[optB86b-vdW on r²SCAN geometries] molybdenum carbide (Mo₂C) (Pbcn, #60), vacancy-mediated migration of Cd, replacing molybdenum, paired with a molybdenum vacancy, with a < c < b (remark: not checked against measurements): solute-vacancy binding energy (positive if they attract) = 0.65 eV
[rev-vdW-DF2] NbBr₅* on Si-terminated NbSi₂(101̄2) precovered by CH₃* at 6.5 nm⁻², lateral cell area: 1.53 nm² (remark: this method missed its lab check on clean surfaces; the surface itself rearranges; includes a transfer of charge that depends on the cell, and is probably overstated; it may split as it lands; an adsorbed state may be short-lived; may include a further rebuilding of the surface; it binds differently on the clean surface): change in adsorption energy from the clean surface (positive if weaker) = 1.87 eV
[HSE06] α-Al₂O₃, (Ga_{Al}–V_{Al}) defect complex, charge -1, spin 1, about C1 symmetry, nucleus: Ga with 6 O at 1.81 to 2.19 Å, part of the defect, 6.56 Å from the atom with the most spin: quadrupole coupling eQVzz/h of ⁶⁹Ga = -18.2 MHz, field-gradient asymmetry η = 0.65, net spin on the atom (in its Voronoi cell) = 0.000 electrons
[r²SCAN+rVV10 + harmonic transition-state theory on rescaled rev-vdW-DF2 geometries and vibrations] inward diffusion of O at the TiN(100) surface, 1.4 O/nm², most stable surface site → most stable subsurface site within the top 2.15 Å (remark: not checked against measurements): log10 of the rate constant in s⁻¹ (200 °C) = -25.6, log10 of the rate constant in s⁻¹ (300 °C) = -19.0, log10 of the rate constant in s⁻¹ (400 °C) = -14.3
[DD-r²SCAN] cubic diamond (C), point defect Zr_{C}, total magnetization (μB): 1 for q = +1, 0 for q = 0 (remark: such values missed their lab check): emission width at 0 K (electron capture at charge +1) = 0.28 eV
[r²SCAN+rVV10] Mo(110), with half a layer of O in threefold hollows (2×1), gain peak (mostly the up-and-down vibration of H bonded to three Mo) in the infrared difference spectrum (after less before, reacting groups only, field normal to the surface, 20 cm-1 line width) of the step H2 → H* + H* (H2 dissociates at a bond to H), 1.1 nm² cell (remark: such values missed their lab check in r2SCAN+rVV10; the product may have lower forms): harmonic wavenumber = 1342 cm-1
[DLPNO-CCSD(T)/CBS//B3LYP-D4 plus ωB97M-V/SMD solvation] Si–N bond cleavage in the silicon nitride cluster model Si(NH₂)(OH)₂-NH₂ by two HF molecules in aqueous solution, associative route in 1 M pre-associated etchant with 3 extra explicit solvent waters (remark: this method missed its lab check): Gibbs energy of the reactant complex relative to the separated reactants (25 °C) = -8.9 kJ/mol, Gibbs energy of the first transition state relative to the separated reactants (Si-F forms, 25 °C) = 7.6 kJ/mol, Gibbs energy of the first intermediate relative to the separated reactants (adduct, 25 °C) = -47.8 kJ/mol, Gibbs energy of the second transition state relative to the separated reactants (2 H transfers, 25 °C) = -33.9 kJ/mol, Gibbs energy of the second intermediate relative to the separated reactants (adduct, 25 °C) = -85.1 kJ/mol, Gibbs energy of the third transition state relative to the separated reactants (Si-F forms, 25 °C) = -46.2 kJ/mol
[rev-vdW-DF2 on r²SCAN+rVV10 geometries] one Zr atom on a free-standing octahedral (1T) PtS₂ monolayer missing one S atom from the upper face and a nearest S atom from the lower face (remark: not checked against measurements; may not be converged; the empty opening is metastable; a trap on the path costs more to leave; leaving the opening costs more): barrier to pass through the sheet from where it lands = 0.12 eV
[HSE06] amorphous Ga-Zn-O (Ga:Zn = 5:1) containing one interstitial O₂ molecule, at a void-edge site hosting molecular O₂ (S = 1) at q = 0, neither O coordinated to a metal (remark: a learned potential made the glass; not checked against measurements, and a related check on crystals missed; one site in one model): effective correlation energy U = 0.37 eV
[DD-r²SCAN] bixbyite In2O3 (Ia-3), Se on O's site, net spin 1 μB at charge +1 and 0 μB at charge 0 (remark: one charge is never the lowest (negative U)): transition level above valence band (+1/0) = 1.80 eV, transition level below conduction band (+1/0) = 1.72 eV
[RPBE//r²SCAN+rVV10] niobium (110) surface, bare before adsorption, with 6.5 × 10¹⁴ O atoms/cm² adsorbed, A = 0.92 nm² per surface cell (remark: r2SCAN+rVV10 missed its lab check on level shifts): work function = 3.94 eV, change in work function from the unmodified surface = -0.45 eV
[a collision-limit estimate on CCSD(T)//PBE0-D3(BJ) with Lindemann falloff] the gas-phase reaction CH3CH2NCH2 → CH2NCH2 + CH3 (remark: not checked against measurements): log10 of an upper bound on the rate constant in s⁻¹ (300 °C, in 100 Pa of N2) = -11.3
[r²SCAN] an extra Sb atom in organosilicate glass (SiCOH) with one methyl group to three Si, charge +2, mean over cells' lowest sites (remark: the glass is a bond-switching model): Bader charge of Sb = 1.34 e, net spin moment = 1 μB
[rev-vdW-DF2 on r²SCAN+rVV10 geometries] a-Si₂N₂O, reaction Si-N + HCl → Si-Cl + H-N of one molecule with one Si-N bond, one site chosen for a low-lying product: 1.87 Å bond, attacked Si with 1 O and 3 N neighbors, leaving N with 3 Si neighbors, angles to the bond 89° and 153° (remark: the same calculation in r2SCAN+rVV10 missed its lab check on reaction energies; a learned potential made the glass): reaction energy (from the free gas and the empty glass, negative if favourable) = -1.03 eV
[PBEsol] isolated Ru atom on Pt(111) precovered with 1/4 monolayer of N (remark: not checked against measurements; the adatom is metastable, as it's lower once it enters or rearranges the surface; it may sink or react before it hops; the added element's arrangement is assumed): hopping diffusion barrier in the easiest direction = 0.642 eV
[RPBE on r²SCAN geometries] niobium carbide (NbC) (Fm3̄m, #225), migration of the Sn interstitial (remark: not checked against measurements; the ideal crystal is unstable in this method): migration barrier (in all three dimensions) = 3.84 eV, solution energy at the highest saddle (against bulk Sn) = 14.86 eV, energy of the true interstitial above the lowest form, where it takes a host atom's site = 2.34 eV, migration barrier as a true interstitial, never resting on a host atom's site = 1.50 eV